DFT results

Y2AsN (space group P4/mmm, no. 123)
functional: PET-OMat-S (machine-learned potential)
remark: doubtful: the cell and its end members may not have kept one structure
energy of mixing from YN and YAs in the Fm-3m structure: 449.4 meV/atom